DFT results

We ran HSE06 on Ni4AgIn in F-43m (remark: not the ground state; doubtful) and found that its density of states within about 0.4 eV of the Fermi level is 0.619 states/eV per atom. When neutral titanium on the aluminum site in Ti2ZnAl in P4/mmm (32-atom simulation cell) is calculated with HISS, the density of states within about 0.4 eV of the Fermi level is 0.682 states/eV per atom. When Ti2Ir2SiGe in P-6m2 is calculated with PBEsol, the density of states within about 0.4 eV of the Fermi level is 0.653 states/eV per atom, the shear modulus (Hill average) is 89.92 GPa, the Young's modulus (Hill average) is 237.3 GPa, the elastic constant C11 is 405.5 GPa, the elastic constant C12 is 243.2 GPa and the elastic constant C13 is 84.29 GPa. When neutral copper on the indium site in ScCu9In2 in C2/m (36-atom simulation cell) is calculated with PBEsol, the density of states within about 0.4 eV of the Fermi level is 0.475 states/eV per atom. When MgZn2-type Na2Ba is calculated with PBEsol, the density of states within about 0.4 eV of the Fermi level is 0.822 states/eV per atom. When silver on the hafnium site in hafnium disilicide in C2/c (1 out of 10) is calculated with HSE06, the density of states within about 0.4 eV of the Fermi level is 0.181 states/eV per atom. We ran r2SCAN on gold on the ruthenium site (site 2 of 3) in Ru3Co6Cu5 in P3m1 (Au doping level: 16.7%) and found that its density of states within about 0.4 eV of the Fermi level is 0.767 states/eV per atom, its spin polarisation near the Fermi level is -24.04 % and its largest spin moment on one atom is 1.939 μB. When Ta4BP in I422 is calculated with PBEsol, the density of states within about 0.4 eV of the Fermi level is 0.469 states/eV per atom and the energy of mixing from Ta2B and Ta2P in the I4/mcm structure is -21.23 meV/atom. We ran r2SCAN+rVV10 on Cu substituting for Mn in Zr2VMnGe2 in P-4m2 (1 in 4) (remark: doubtful) and found that its density of states within about 0.4 eV of the Fermi level is 0.529 states/eV per atom, its spin polarisation near the Fermi level is -9.79 %, its net spin moment of the cell is 1.367 μB and its largest spin moment on one atom is 3.325 μB. We ran rev-vdW-DF2 on NbGeC2 in P3m1 and found that its density of states within about 0.4 eV of the Fermi level is 0.342 states/eV per atom. We ran HISS on Hf5AlSn2 in C2/c and found that its density of states within about 0.4 eV of the Fermi level is 0.586 states/eV per atom. We ran HSE06 on aluminum on the nickel site in TiNiAg in I4mm (1 out of 9) and found that its density of states within about 0.4 eV of the Fermi level is 0.323 states/eV per atom. We ran WC on SrSiS3 in Pm-3m and found that its density of states within about 0.4 eV of the Fermi level is 0.404 states/eV per atom. When Pt substituting for Ir in Mo2Ir3Rh3 in P-6m2 (1 in 9) is calculated with HISS, the density of states within about 0.4 eV of the Fermi level is 0.566 states/eV per atom. We ran r2SCAN+D3(BJ) on S substituting for Se (site 1 of 2) in Y4ZnSe3 in I4/mmm (1 in 12) and found that its density of states within about 0.4 eV of the Fermi level is 0.431 states/eV per atom. When Cu4Ge in I4/m is calculated with HSEsol, the density of states within about 0.4 eV of the Fermi level is 0.193 states/eV per atom.